Computed values

surface-bound F atom on Al-terminated NiAl(100) by r2SCAN+rVV10//rev-vdW-DF2 (remark: the same calculation in rev-vdW-DF2 missed its lab check on binding energies) => G_ads (harmonic), 10 Pa, 200 °C -4.98 eV, G_ads (harmonic), 10 Pa, 300 °C -4.78 eV, G_ads (harmonic), 10 Pa, 400 °C -4.57 eV
cyclo[CH2CH2CH2CHCH]/η2-CuAl(001), Al/Cu termination, axes b < c < a by rev-vdW-DF2 (remark: this method missed its lab check on binding energies) => G_ads (harmonic), 10 Pa, 200 °C 0.03 eV, G_ads (harmonic), 10 Pa, 300 °C 0.30 eV, G_ads (harmonic), 10 Pa, 400 °C 0.57 eV
CH3I(ads) on HfSi(210) (Si-term., b < c < a) by r2SCAN+rVV10//rev-vdW-DF2 (remark: the same calculation in rev-vdW-DF2 missed its lab check on binding energies) => G_ads (harmonic), 10 Pa, 200 °C 0.09 eV, G_ads (harmonic), 10 Pa, 300 °C 0.31 eV, G_ads (harmonic), 10 Pa, 400 °C 0.53 eV
SiF3N(CH3)2 adsorption on Ni-terminated δ-Ni2Si(100), axes ordered b < a < c by r2SCAN+rVV10//rev-vdW-DF2 (remark: the same calculation in rev-vdW-DF2 missed its lab check on binding energies) => G_ads (harmonic), 10 Pa, 200 °C 0.03 eV, G_ads (harmonic), 10 Pa, 300 °C 0.30 eV
Al(C2H5)2F at Al-terminated ZrAl3(110) (D0₂₃ phase) by r2SCAN+rVV10//rev-vdW-DF2 (remark: the same calculation in rev-vdW-DF2 missed its lab check on binding energies; some starts fell apart, so it may be short-lived) => G_ads (harmonic), 10 Pa, 200 °C -0.53 eV, G_ads (harmonic), 10 Pa, 300 °C -0.24 eV, G_ads (harmonic), 10 Pa, 400 °C 0.05 eV
CH3CCH adspecies on the Al termination of Ni2Al3(10-11) by r2SCAN+rVV10//rev-vdW-DF2 (remark: the same calculation in rev-vdW-DF2 missed its lab check on binding energies) => G_ads (harmonic), 10 Pa, 200 °C -1.49 eV, G_ads (harmonic), 10 Pa, 300 °C -1.21 eV, G_ads (harmonic), 10 Pa, 400 °C -0.94 eV